Calculated properties

[PBE] rhombohedral Fe8Mn8Hf6Si7 [R3m]: formation energy = -0.53 eV atom⁻¹
[PBE] VTaO4 [P-4m2]: formation energy = -2.45 eV atom⁻¹
[PBEsol] GeSb2Se2Te2 [Imm2]: formation energy = -0.09 eV atom⁻¹
[PBE+U] Pr2MnGe2O8 [Imm2]: formation energy = -2.83 eV atom⁻¹
[PET-MAD-S 1.6 (machine-learned potential)] tetragonal NbZrCN [P4/mmm]: formation energy = -1.26 eV atom⁻¹
[SevenNet-0 (machine-learned potential)] orthorhombic TaSbS5 [Cmcm]: formation energy = -0.18 eV atom⁻¹
[SCAN] trigonal Al3AsSb2 [P3m1] (remark: doubtful: it includes the strain energy of another functional's geometry): formation energy = -0.29 eV atom⁻¹
[PBE] SnGeO4 [Imm2]: formation energy = -1.55 eV atom⁻¹
[PBE+D3(BJ)] AlB3N3Sb [P3m1]: formation energy = -0.52 eV atom⁻¹
[PBE] tetragonal AlYGe [I41md]: formation energy = -0.61 eV atom⁻¹
[MACE-MPA-0 (machine-learned potential)] rhombohedral TiSiO4 [R-3m]: formation energy = -2.99 eV atom⁻¹
[PBE] monoclinic ordered Ge0.5Sn1.5C3 [Cm]: formation energy = 0.76 eV atom⁻¹